Computed values

According to optB88-vdW//r²SCAN+rVV10, the reaction C3H9Si* + H2O → C3H10OSi + H* at a full inhibitor layer of (dimethylamino)trimethylsilane (bound by SiMe3(NMe2) → SiC3H9* + C2H6N*; 1.3 per nm²) on bare TiSi2 (C54) (001) (slab cell with a surface area of 1.57 nm²) (remark: r2SCAN+rVV10 missed its lab check on layers' densities and losses; the slab has a lower form) has an energy of the separated products relative to the separated reactants of -0.29 eV.
At the optB88-vdW//r²SCAN+rVV10 level, the reaction O-H* + Hf(MeCp)2Me(OMe) → O-Hf(MeCp)2Me* + MeOH (Hf(MeCp)2Me(OMe) = methoxo(methyl)bis(methylcyclopentadienyl)hafnium) at a full inhibitor layer of (dimethylamino)trimethylsilane (bound by SiMe3(NMe2) + H* → SiC3H9* + C2H7N; 2.8 per nm²) on amorphous SiO2 with 4.1 OH per 100 Å² of surface (slab cell with a surface area of 1.45 nm²) (remark: not checked against measurements; a spectator ligand has slipped on or left its metal; one patch of a glass that a learned potential made; the slab has a lower form) shows a reaction energy with the products still adsorbed, referenced to the separated reactants of 2.07 eV.